Computed values

## RuNi2Si4 (No. 166)
MACE-MPA-0 (machine-learned potential) results
volume: 13.6 Å^3/atom

## Hf2TaCo9 (No. 166), under biaxial strain of +1.5% in the (0001) plane
PET-OMAD-S (machine-learned potential) results
volume: 12.4 Å^3/atom